Nb14InLi13O28 (R3)
functional: HSE06 with spin-orbit coupling
narrowing of HSE06's band gap by spin-orbit coupling: 0.06 eV